Simulation summary

PET-OMAD-S (machine-learned potential) predicts that rhombohedral GaAlB3N5 (R3m) (at 10 GPa) has an atomic volume of 7.6 Å³ per atom.